## diamond cubic elemental silicon in No. 227, Cd on a lattice site, ground-state structure at each charge state q
DFT-HSE06 results
remark: the spin is unsure
elastic dipole P at charge +1, Fermi level at the valence band maximum, with P$_{ij}$ = P δ$_{ij}$ (positive for expansion of the host): 7.1 eV

## C in Fd-3m, N on C's site, in its lowest form at each charge
DFT-r2SCAN results
elastic dipole P at charge +1, Fermi level at the valence band maximum, with P$_{ij}$ = P δ$_{ij}$ (positive for expansion of the host): -0.5 eV

## B1 titanium(IV) carbide, Rh substituting for Ti
DFT-r2SCAN results
remark: not checked against measurements
isotropic elastic dipole (positive for lattice expansion): -0.9 eV

## zinc-blende gallium monoarsenide, P substituting for Ga, ground-state structure at each charge state q
DFT-HSE06 results
elastic dipole P at charge +1, Fermi level at the valence band maximum, with P$_{ij}$ = P δ$_{ij}$ (positive for expansion of the host): 1.2 eV

## zinc-blende Si$_{0.5}$Ge$_{0.5}$, Se substituting for Si, ordered alloy, lowest-energy configuration for each charge state
DFT-HSE06 results
remark: not checked against measurements
isotropic elastic dipole in charge state 0 (positive for lattice expansion): 4.8 eV

## L12 Al3Sc in Pm-3m, Mg on Sc's site
DFT-PBEsol results
remark: not checked against measurements
isotropic elastic dipole (positive for lattice expansion): 1.4 eV

## B2 RuAl in Pm-3m, Li on Al's site
RPBE results
remark: not checked against measurements
isotropic elastic dipole (positive for lattice expansion): -1.4 eV

## periclase (magnesium monoxide), Hg substituting for Mg, ground-state structure at each charge state q
DFT-r2SCAN results
remark: the supercell may bias an open shell's anisotropy; not checked against measurements
elastic dipole P at charge +2, Fermi level at the valence band maximum, with P$_{ij}$ = P δ$_{ij}$ (positive for expansion of the host): 12.4 eV

## face-centered cubic elemental rhodium, Sn on a lattice site
RPBE results
remark: the same calculation in PBEsol missed its lab check
isotropic elastic dipole (positive for lattice expansion): 8.7 eV

## α-cobalt metal, Ta on a lattice site
DFT-PBEsol results
remark: the same calculation in RPBE missed its lab check
isotropic elastic dipole (positive for lattice expansion): 8.5 eV

## diamond-cubic Ge in Fd-3m, interstitial Zn, in its lowest form at each charge
DFT-HSE06 results
elastic dipole P at charge +1, Fermi level at the valence band maximum, with P$_{ij}$ = P δ$_{ij}$ (positive for expansion of the host): 8.0 eV

## fluorite-type cobalt disilicide, Cd substituting for Co
DFT-PBEsol results
remark: not checked against measurements
isotropic elastic dipole (positive for lattice expansion): 18.9 eV

## W in Im-3m, Sb on W's site
RPBE results
remark: the same calculation in PBEsol missed its lab check
isotropic elastic dipole (positive for lattice expansion): 7.0 eV

## face-centered cubic gold, Rh on a lattice site
DFT-PBEsol results
remark: this method missed its lab check
isotropic elastic dipole (positive for lattice expansion): -3.9 eV

## zinc-blende GaP in F-43m, interstitial F, in the lowest form on its migration path
DFT-r2SCAN results
remark: not checked against measurements
elastic dipole P at charge -1, Fermi level at the valence band maximum, with P$_{ij}$ = P δ$_{ij}$ (positive for expansion of the host): 3.6 eV

## 4H-carborundum, Ni in an interstitial position, ground-state structure at each charge state q
DFT-r2SCAN results
remark: not checked against measurements
isotropic elastic dipole in charge state 0 (positive for lattice expansion): 12.1 eV